Computed values

With DFT-r2SCAN, we obtain for Gd₂HfN₂S₂ (#139) a directionally averaged hole effective mass (harmonic mean) of 0.362 m₀ and a max. atomic spin moment ms of 6.760 μB.

With TPSS, we obtain for Ge₄H₁₁NO₂Te (#31) a directionally averaged hole effective mass (harmonic mean) of 2.596 m₀.

With PBEsol+D3(BJ), we obtain for LiGaSe₂ (#115) (remark: doubtful) a directionally averaged hole effective mass (harmonic mean) of 0.424 m₀.

With optB88-vdW, we obtain for BaZnO₂ (#152) (-2.4% biaxial strain in the (10-10) plane, other dimensions held) (remark: doubtful) a directionally averaged hole effective mass (harmonic mean) of 3.219 m₀.

With MVS, we obtain for CaAuF₅ (#2) (remark: doubtful) a directionally averaged hole effective mass (harmonic mean) of 5.360 m₀.

Calculations on C₇H₆ClNO₂ (#2) (at 1.5 GPa) with DFT (LDA) yield a directionally averaged hole effective mass (harmonic mean) of 2.371 m₀.

Calculations on C₁₆H₁₁IO (#1) (at 1 GPa) with r²SCAN+D3(BJ) yield a directionally averaged hole effective mass (harmonic mean) of 2.595 m₀.

Calculations on In3GaSe3S (Cm) (-2% biaxial strain in the (100) plane) with r²SCAN+D3(BJ) yield a directionally averaged hole effective mass (harmonic mean) of 0.329 m₀, a strain energy Es of 7.098 meV/atom and an average in-plane stress (σxx + σyy)/2 (tensile > 0) of -2.081 GPa.

Calculations on titanite-type CaGe₂O₅ (#15) with DFT-r2SCAN yield a directionally averaged hole effective mass (harmonic mean) of 2.658 m₀ and a median optical excitation energy of 10.62 eV.

Calculations on Au2GeSe3 (Cmc21) with rev-vdW-DF2 yield a directionally averaged hole effective mass (harmonic mean) of 0.821 m₀.

Calculations on ordered Cd₀.₃₇₅Hg₀.₁₂₅Zn₀.₅Se (#160) (at 6 GPa) with DFT-r2SCAN yield a directionally averaged hole effective mass (harmonic mean) of 0.342 m₀.

With rVV10, we obtain for C3H9In (P42/n) (remark: doubtful) a directionally averaged hole effective mass (harmonic mean) of 5.274 m₀.

With DFT (LDA), we obtain for CdB₂O₄ (#87) a directionally averaged hole effective mass (harmonic mean) of 1.574 m₀.

Calculations on AuAlSe₂ (#122) with DFT-r2SCAN yield a directionally averaged hole effective mass (harmonic mean) of 0.271 m₀.

With HSE06+D3, we obtain for C₂H₄N₂S₂ (#14) (remark: doubtful) a directionally averaged hole effective mass (harmonic mean) of 1.740 m₀.

With DFT-r2SCAN, we obtain for ordered Mg₀.₂₅Hg₀.₅Zn₀.₂₅Te (#25) (-3% uniaxial strain along [001], other dimensions held) a directionally averaged hole effective mass (harmonic mean) of 0.172 m₀, a strain energy Es of 5.149 meV/atom and a tension-positive uniaxial stress of -1.635 GPa.

Calculations on ZrTiO4 (Pmmm) with rSCAN yield a directionally averaged hole effective mass (harmonic mean) of 2.234 m₀.

With DFT-PBEsol, we obtain for Cu₂MnHfS₄ (#121) (+1% biaxial strain in the (010) plane) (remark: doubtful) a directionally averaged hole effective mass (harmonic mean) of 1.144 m₀.

With DFT-r2SCAN, we obtain for ordered Mg₀.₂₅Zn₀.₇₅Se (#215) a directionally averaged hole effective mass (harmonic mean) of 0.341 m₀, a Hill shear modulus of 26.06 GPa, an E_VRH of 68.43 GPa, an elastic tensor component C11 of 82.45 GPa and an elastic tensor component C12 of 50.30 GPa.

With PBEsol+D3(BJ), we obtain for C₆H₄ClN₃ (#2) (at 0.5 GPa) (remark: doubtful) a directionally averaged hole effective mass (harmonic mean) of 4.292 m₀.

With DFT-r2SCAN, we obtain for CsAlAsH (#156) (+2.4% biaxial strain in the (0001) plane) a directionally averaged hole effective mass (harmonic mean) of 1.278 m₀, a strain energy Es of 7.722 meV/atom and an average in-plane stress (σxx + σyy)/2 (tensile > 0) of 2.018 GPa.

With DFT-PBEsol, we obtain for Ba₃Bi₂ (#167) (remark: doubtful) a directionally averaged hole effective mass (harmonic mean) of 0.892 m₀.

With TASK, we obtain for NaLiZnO₂ (#156) (-2.4% uniaxial strain along [0001]) a directionally averaged hole effective mass (harmonic mean) of 1.521 m₀.

Calculations on Rn (Fm-3m) with DFT (LDA) yield a directionally averaged hole effective mass (harmonic mean) of 1.469 m₀.

Calculations on Ce₂HfO₆ (#164) with DFT-r2SCAN yield a directionally averaged hole effective mass (harmonic mean) of 1.885 m₀.

With MS2, we obtain for zircon-type YbAsO₄ (-1.5% uniaxial strain along [001]) (remark: 4f levels left out) a directionally averaged hole effective mass (harmonic mean) of 2.759 m₀.

Calculations on CaCu₂S₂ (#164) with DFT-PBEsol yield a directionally averaged hole effective mass (harmonic mean) of 0.387 m₀.

With r²SCAN+rVV10, we obtain for In₂O₃ (#36) (-1.5% biaxial strain in the (001) plane) (remark: doubtful) a directionally averaged hole effective mass (harmonic mean) of 1.812 m₀.

With DFT-PBEsol, we obtain for SrPtF₆ (#225) (+4.5% biaxial strain in the (001) plane) (remark: doubtful) a directionally averaged hole effective mass (harmonic mean) of 7.143 m₀.

With EV93, we obtain for RbCdCl₂Br (#123) (+2% uniaxial strain along [001], other dimensions held) (remark: doubtful) a directionally averaged hole effective mass (harmonic mean) of 0.670 m₀.

Calculations on MgC2 (P42/mnm) with DFT-PBEsol yield a directionally averaged hole effective mass (harmonic mean) of 1.418 m₀.

With DFT-PBEsol, we obtain for ordered Cd₀.₆Mg₀.₄Te (#160) (+1.6% biaxial strain in the (0001) plane) a directionally averaged hole effective mass (harmonic mean) of 0.292 m₀, a strain energy Es of 3.427 meV/atom and an average in-plane stress (σxx + σyy)/2 (tensile > 0) of 1.066 GPa.